DFT results

Lu3AlO6 (space group Cmc21), (100)-plane biaxial strain: +3.6% by HSE06 => calculated Eg 5.62 eV